DFT results

Within PBE, the (001) surface of WMo2 (space group I4/mmm) (18.8 Å film) is found to have a calculated E_gap of 0.00 eV.